First-principles data

r²SCAN+U predicts that NiFeO(PO4) [Pnma] has a F_vib(50 K) of 85 meV/atom, a F_vib(100 K) of 84 meV/atom, a F_vib(200 K) of 77 meV/atom, a F_vib(298 K) of 63 meV/atom, a F_vib(600 K) of -11 meV/atom and a F_vib(1000 K) of -162 meV/atom.